First-principles data

interstitial H close to the interface of HfO2 on the In-terminated (001) surface of InP (1.3 Å into the InP from interface 2, the lower cation-terminated (001) face of InP against HfO2, bonded to 1 O at charge +1, bonded to 1 Hf + 1 In at charge -1) was studied in DFT-HSE06 (remark: one site in one model), where its net spin moment (charge state 0) equals 1 μB, its length of the H atom's shortest bond, to P (charge state 0) equals 1.517 Å, its intrinsic atomic orbital (IAO) charge of the H atom (charge state 0) equals -0.08 e and its largest Hirshfeld spin of one atom, on In (charge state 0) equals 0.25 μB.

Within r2SCAN+rVV10, the reaction Y-O + NH3 → Y-NH2 + H-O of one molecule with one Y-O bond in amorphous phase of Y2O3 (lowest found in a search over such bonds) (remark: this method missed its lab check on reaction energies; a learned potential made the glass; the search is unsure in glasses with a metal; includes a lasting rearrangement of the glass) is found to have a reaction energy (from the free gas and the empty glass, negative if favourable) of -0.62 eV.